crystal	space group	case	method	theoretical band-gap energy [eV]
Sr2MnMgO2Se2	Cm	-	HSE06	3.16
KTaF6	R-3m	on the lattice of TlTaF6	evGW@r²SCAN	12.60
CdGa4P4Se	R3m	-	HSE06	2.08
Mg2YZn3	P4/mmm	-	LDA	0.00